Calculated properties

With r2SCAN+rVV10, we obtain for the Mn_i defect in Al1 Sb1 (remark: the guest may have taken a host atom's site) a shortest Mn–Al bond length, q = -1 of 2.50 Å.